Simulation summary

1. HfCl4 adsorbed on bare wurtzite-phase ZnO(10-10), associative (non-dissociative) adsorption at 0.75 nm⁻²: r2SCAN+rVV10 net QTAIM charge of the adsorbate -0.04 e, vacuum level shift upon adsorption 0.38 eV
2. Mo(CO)6 adsorbed on Mo(110) precovered with 4.6 NH per nm², 1.75 nm² cell: rev-vdW-DF2 net atoms-in-molecules (AIM) charge of the adsorbate -3.31 e, change in work function due to adsorption 0.68 eV, top harmonic vibrational frequency of the adsorbed species 1985 cm-1
3. SiCHCH2 adsorbed on Al-terminated theta-CuAl2(001): rev-vdW-DF2 net atoms-in-molecules (AIM) charge of the adsorbate -2.17 e, adsorption-induced work function change at a coverage of one adsorbate per 1.46 nm² 0.10 eV, top harmonic vibrational frequency of the adsorbed species 2931 cm-1
4. MoO2Cl2 on Si-terminated tetragonal MoSi2(112) with 19.4 preadsorbed Mo atoms per nm², surface cell area 1.24 nm²: rev-vdW-DF2 (remark: the surface itself rearranges; an adsorbed state may be short-lived; it may split as it lands) net atoms-in-molecules (AIM) charge of the adsorbate -2.25 e, change in work function due to adsorption 0.55 eV, top harmonic vibrational frequency of the adsorbed species 549 cm-1
5. H2O adsorbed on GaN(0001), with OH on three in four of the top Ga atoms and H2O on the rest, associative (non-dissociative) adsorption at 0.95 nm⁻²: r2SCAN+rVV10 (remark: the slab has an unscreened polarization field; the surface is metastable, as it has a lower form; a bond of the surface opens) net QTAIM charge of the adsorbate 0.03 e, vacuum level shift upon adsorption 0.29 eV
6. bare m-ZrO2(-111) with adsorbed CO, associative (non-dissociative) adsorption at 0.75 nm⁻²: r2SCAN+rVV10 net QTAIM charge of the adsorbate 0.00 e, vacuum level shift upon adsorption -0.16 eV
7. AlMeCl2 adsorbed on TiN(111), with a full layer of NH in the places of the next N, associative (non-dissociative) adsorption at 1.08 nm⁻²: r2SCAN+rVV10 (remark: an idealized termination) net QTAIM charge of the adsorbate 0.02 e, adsorbate-induced work function change 2.15 eV
8. ZrCl4/graphene (freestanding), associative (non-dissociative) adsorption at 0.77 nm⁻²: r2SCAN+rVV10 net QTAIM charge of the adsorbate -0.01 e, adsorbate-induced work function change 0.10 eV
9. BF3/α-cristobalite SiO2(101), single-silanol density 4.9 nm⁻², associative (non-dissociative) adsorption at 0.61 nm⁻²: r2SCAN+rVV10 net QTAIM charge of the adsorbate -0.06 e, vacuum level shift upon adsorption 0.42 eV
10. SiIN(CH3)2 on the Si/Ti-terminated C54 TiSi2(131) surface (a < b < c setting): rev-vdW-DF2 (remark: a bond is so stretched that an adsorbate may be little more than its pieces; some starts fell apart, so it may be short-lived) net atoms-in-molecules (AIM) charge of the adsorbate -0.69 e, adsorption-induced work function change at a coverage of one adsorbate per 1.11 nm² -0.17 eV, top harmonic vibrational frequency of the adsorbed species 3022 cm-1
11. atomic H adsorbed on Si-terminated CoSi2(111) precovered with 2.0 Co(Cp) per nm², 1.49 nm² cell: rev-vdW-DF2 net atoms-in-molecules (AIM) charge of the adsorbate -0.41 e, change in work function due to adsorption -0.04 eV, top harmonic vibrational frequency of the adsorbed species 1567 cm-1
12. atomic O on mono-H-terminated Ge(111), θ = 0.80 nm⁻²: r2SCAN+rVV10 (remark: at best metastable, as a reacted form is lower in r2SCAN+rVV10; a bond of the surface opens) net QTAIM charge of the adsorbate -1.26 e, vacuum level shift upon adsorption 0.14 eV, size of the Hirshfeld-partitioned spin moment on the adsorbed species 0.00 μB
13. adsorbed N2 on bare amorphous InGaZnO4, associative (non-dissociative) adsorption at 0.86 nm⁻²: r2SCAN+rVV10 (remark: one small patch, and a learned potential made the glass) net QTAIM charge of the adsorbate 0.03 e, vacuum level shift upon adsorption -0.33 eV
14. flake-C10 adsorbed on Rh(111), flake-C10: two fused rings of six bare carbon atoms: rev-vdW-DF2 net atoms-in-molecules (AIM) charge of the adsorbate -1.31 e, adsorption-induced work function change at a coverage of one adsorbate per 1.57 nm² 0.01 eV, top harmonic vibrational frequency of the adsorbed species 1281 cm-1
15. SiCH3 adsorbed on the O-precovered (7.7 nm⁻²), Co/Si-terminated CoSi(100) surface, surface cell area 1.17 nm²: rev-vdW-DF2 (remark: the surface itself rearranges; the layer rearranges into a lower form than its reference) net atoms-in-molecules (AIM) charge of the adsorbate 0.54 e, change in work function due to adsorption -0.57 eV, top harmonic vibrational frequency of the adsorbed species 3035 cm-1
16. SiMe3(OMe) adsorbed on bare Ir(111), associative (non-dissociative) adsorption at 0.98 nm⁻²: r2SCAN+rVV10 net QTAIM charge of the adsorbate 0.05 e, adsorbate-induced work function change -1.32 eV
17. AlH(CH3)2 on Al/Ni-terminated NiAl(110) with 12.8 preadsorbed Al atoms/nm², surface cell area 0.94 nm²: rev-vdW-DF2 net atoms-in-molecules (AIM) charge of the adsorbate -0.27 e, change in work function due to adsorption 0.08 eV, top harmonic vibrational frequency of the adsorbed species 3006 cm-1
18. SiCl2F adsorbate on NiSi2(111), Si-terminated: rev-vdW-DF2 net atoms-in-molecules (AIM) charge of the adsorbate -0.26 e, adsorption-induced work function change at a coverage of one adsorbate per 1.15 nm² 0.36 eV, top harmonic vibrational frequency of the adsorbed species 843 cm-1
19. SiMe3F adsorbed on bare RuAl(110), associative (non-dissociative) adsorption at 1.00 nm⁻²: r2SCAN+rVV10 (remark: at best metastable, as a reacted form is lower in r2SCAN+rVV10) net QTAIM charge of the adsorbate -0.04 e, adsorbate-induced work function change -0.97 eV
20. O2 on unpassivated, bare W(110), associative (non-dissociative) adsorption at 0.88 nm⁻²: r2SCAN+rVV10 (remark: at best metastable, as a reacted form is lower in r2SCAN+rVV10) net QTAIM charge of the adsorbate -0.71 e, adsorbate-induced work function change 0.48 eV, size of the Hirshfeld-partitioned spin moment on the adsorbed species 0.00 μB
21. GaMe3 adsorbed on Si(110), with one H on each top Si atom, associative (non-dissociative) adsorption at 0.80 nm⁻²: r2SCAN+rVV10 net QTAIM charge of the adsorbate -0.03 e, vacuum level shift upon adsorption 0.12 eV
22. CCHCHCHC adsorbed on the ScSi (010) face terminated by scandium and silicon (c axis shortest, b axis longest): rev-vdW-DF2 net atoms-in-molecules (AIM) charge of the adsorbate -3.20 e, adsorption-induced work function change at a coverage of one adsorbate per 1.16 nm² 0.35 eV, top harmonic vibrational frequency of the adsorbed species 3042 cm-1
23. Hf(NMe2)4 adsorbed on bare NiSi(010), in the setting Pnma, whose b is the shortest axis, associative (non-dissociative) adsorption at 0.44 nm⁻²: r2SCAN+rVV10 (remark: partly dissociated, with a bond stretched by over 18%; the thin slab distorts; the surface is metastable, as it has a lower form) net QTAIM charge of the adsorbate -0.34 e, adsorbate-induced work function change -0.96 eV
24. CCHCHCHCO on Co(0001): rev-vdW-DF2 net atoms-in-molecules (AIM) charge of the adsorbate -1.24 e, adsorption-induced work function change at a coverage of one adsorbate per 0.85 nm² -0.59 eV, top harmonic vibrational frequency of the adsorbed species 3077 cm-1